Simulation summary

rev-vdW-DF2//r²SCAN+rVV10 predicts that the reaction MoO2Cl2 → MoO2Cl2* (in which the surface's O-Si bond parts) at a full inhibitor layer of butanethiol (bound by BuSH → C4H9S* + H*; 0.7 per nm²) on amorphous SiO2 dried to 1.4 free OH per nm², with strained Si atoms exposed (1.45 nm² cell) (remark: not checked against measurements; one patch of a glass that a learned potential made; the slab has a lower form) has a reaction energy (from the separated reactants to the adsorbed products) of -1.28 eV. RPBE//r²SCAN+rVV10 gives the etch step F2(g) → F (on a further Si) + F (on its neighbour Si), with the surface's Si-Si parted (the first reaction of F2 near the Si-Si dimer bond of (*Si)2(*SiH)SiH; doped with P; P in place of a subsurface Si, two bonds from the site) on silicon (100)-(2×1) with a single hydrogen on each dimer atom (1.18 nm² cell) (remark: not checked against measurements; the path was followed in a higher electronic state) a reaction energy (from the separated reactants to the product) of -5.35 eV. RPBE//rev-vdW-DF2 gives *CH2C(C)CHO + *O → *CH2C(C)CO + *OH on Ru(10-15) (remark: not checked against measurements) a reaction energy (each species adsorbed separately) of 0.52 eV. rev-vdW-DF2 predicts that CH3OH* → CH3O* + H* on Co/Si-terminated CoSi(100) (remark: not checked against measurements) has a reaction energy (each species adsorbed separately) of -0.44 eV.